Simulation summary

With HSE06 on r2SCAN geometries, we obtain for a Ga atom (bonded to 4 O and 1 H; to 4 O without the defect; 1.88 Å from the defect) at interstitial H (charge -1; as H on metal; nearest metals In at 1.7 Å, Ga at 1.9 Å, Ga at 2.9 Å, In at 3.4 Å and In at 3.5 Å) in amorphous InGaZnO4 (remark: such values missed their lab check; a learned potential made the glass; usually not the lowest form at this charge) a NQCC C_Q for Ga-71 of 21.4 MHz.